First-principles data

Compound & Space group & Functional & Energy of mixing ΔE$_{mix}$ (reference states: Ba$_{6}$S$_{5}$ and Ba$_{6}$Se$_{5}$, both in space group C2/m) [meV atom⁻¹] \\
\hline
monoclinic Ba$_{6}$Se$_{3}$S$_{2}$ & C2 & r²SCAN & 4.176 \\
monoclinic Ba$_{6}$Se$_{4}$S & C2/m & PBEsol & 2.021 \\